PBEsol on r2SCAN geometries run on added Li atom in a-La2Si2O7, charge q = +1, average of all cells (remark: not checked against measurements; a learned potential made the glass) finished: barrier to migrate 10 Å from its lowest site = 1.30 eV
PBEsol ΔSCF on r2SCAN geometries run on alpha-Al2O3 [R-3c], C on Al's site next to C on Al's site, charge -2, atom: O with 1 C at 1.42 Å and 3 Al at 1.92 to 2.20 Å, 1.4 Å from the defect (remark: such values missed their lab check) finished: core-level O 1s binding-energy shift (relative to the perfect crystal) = 1.05 eV
optB88-vdW//rev-vdW-DF2 run on CH3CHCH2* → CH3CHCH* + H* on Co/Si-terminated CoSi2(110) (remark: the same calculation in rev-vdW-DF2 missed its lab check; the barrier may be too low, as DFT didn't follow the whole path) finished: activation barrier from the adsorbed reactant = 1.06 eV, energy of the transition state relative to the gas-phase reactant = -0.39 eV
HSE06 run on extra H atom at an interstitial site near the amorphous Al2O3/amorphous InGaZnO4 interface, depth of 0.1 Å in amorphous Al2O3 from interface 2, 1 O neighbor(s) in charge state +1, 1 Ga neighbor(s) in charge state -1 (remark: one site in one model) finished: net spin moment (charge state -1) = 0.00 μB, length of the H atom's shortest bond, to Ga (charge state -1) = 1.508 Å, intrinsic atomic orbital (IAO) charge of the H atom (charge state -1) = -0.12 e